1. HfNi6Ge4 in P-6m2: r2SCAN mean interband ε2 from 800 to 2500 nm 35
2. yttrium monosilicide in Pnma, orthorhombic: r2SCAN mean interband ε2 from 800 to 2500 nm 18
3. YPd₂P₂ in P4/nmm, tetragonal: r2SCAN mean interband ε2 from 800 to 2500 nm 32
4. W₅NiIr₆ in Immm, orthorhombic: r2SCAN mean interband ε2 from 800 to 2500 nm 66